First-principles data

With HSEsol, we obtain for ZrSn3Se8 [P-3m1, No. 164] a theoretical E_gap of 0.72 eV.